Simulation summary

fluorinated m-HfO2(001) (7.6 bridging F nm⁻²), recoil ejection of HfF from the surface, kick along the outward normal to the group HfF as a whole with ligands that it shared with its neighbours, which has 4 Hf-O, 1 Hf-F and 1 F-Hf bonds to the surface and whose Hf lies 1.13 Å below the highest atom, 1.06 nm² cell at 0 K, one trajectory after a recoil of 14.26 eV, the departing fragment being the kicked atoms with any ligands that hung on them, less any that have broken away | r2SCAN molecular dynamics (remark: may be off, as the trajectory didn't conserve energy well) | restoring (binding) force on the ejecting fragment at 15.18 fs 6.07 eV/Å | restoring (binding) force on the ejecting fragment at 31.57 fs 4.68 eV/Å | restoring (binding) force on the ejecting fragment at 49.51 fs 4.30 eV/Å | restoring (binding) force on the ejecting fragment at 69.26 fs 6.26 eV/Å | restoring (binding) force on the ejecting fragment at 98.45 fs 2.40 eV/Å | restoring (binding) force on the ejecting fragment at 137.65 fs 1.35 eV/Å